First-principles data

- CaPt3As2 (Imma, #74): r²SCAN atomic volume 19 Å³ per atom
- BaIn2Se4 (P4/nbm), gap: HSE06, wavelength: 589, thickness: 500: r²SCAN with independent particles and HSE06's gap, at 589 nm index of refraction at λ = 589 nm (if hν is below the direct bandgap) 2.56, double refraction at 589 nm (if that is longer than the direct-gap wavelength) 0.211
- tetragonal AgGaS2: r²SCANh total magnetic moment per atom 0.0 μB/atom
- AgBiHf2O6 (Pmc2_1, #26): r²SCAN formation enthalpy -2.6 eV per atom
- Ca4OCl6 (P6_3mc, #186): DD-r²SCANH DD-r²SCANH E_g(min. direct) − E_g(fundamental) 0.04 eV
- 2H-NbS2 (P63/mmc): r²SCAN+rVV10 atomic volume 20 Å³ per atom
- Li2Be3GeN4 (R3m, #160): r²SCAN bulk elastic modulus 137 GPa
- LuTiSiH (P4/nmm, #129): r²SCAN formation enthalpy -0.7 eV per atom
- LiPbIrF6 (P312): r²SCAN total magnetic moment per atom 0.0 μB/atom
- K3Te7 (C2/m, #12): r²SCAN crystal density 4.22 g/cc, cohesive energy E_c 2.44 eV per atom, total DOS at the Fermi energy 0.347 per eV per atom
- CdS2O7 (P2_1/c, #14): an optimally tuned hybrid with spin-orbit coupling theoretical energy gap 8.7 eV
- Li3Nb2B6 (P-6m2): r²SCAN formation enthalpy -0.5 eV per atom
- Li4Fe3F12 (R-3, #148): r²SCAN+U (remark: the magnetic order is undecided) total magnetic moment per atom 0.0 μB/atom
- LaFeB (P4/nmm, #129): r²SCAN+rVV10 theoretical energy gap 0.0 eV
- Cs2NiBr6 (Fm-3m): r²SCAN atomic volume 34 Å³ per atom
- MnCoIrSi (F-43m, #216): r²SCAN crystal density 11.23 g/cc, formation energy with respect to competing phases -11 meV atom⁻¹, cohesive energy E_c 5.50 eV per atom, total DOS at the Fermi energy 0.22 per eV per atom
- L21 MnFe2P: PBE atomic volume 11 Å³ per atom
- Al(OH)3 (Cm, #8): r²SCAN+rVV10 formation enthalpy -1.9 eV per atom [experimental value: Al(OH)3 (phase not stated): formation enthalpy = -1265.3 kJ/mol (298 K, microcrystalline)]
- UGaAl (P6/mmm, #191): r²SCAN formation enthalpy -0.3 eV per atom
- Ce2Mn9Fe8 (R-3m, #166): r²SCAN formation enthalpy 0.1 eV per atom
- KCrBr3 (P2_1/c, #14): r²SCAN total magnetic moment per atom 0.0 μB/atom
- ZrNi4Sn (F-43m, #216): r²SCAN bulk elastic modulus 180 GPa
- Cu4CrBr6Cl (F-43m, #216): r²SCAN+U highest magnetic moment on any atom 3.44 Bohr magnetons, magnetisation μ_0M 0.11 T, abs(P(E_F)) 95 %, energy of the lowest non-ferromagnetic order relative to the ferromagnetic state 15 meV per magnetic atom
- RbNaTe (P4/nmm, #129): HSE06 theoretical energy gap 2.7 eV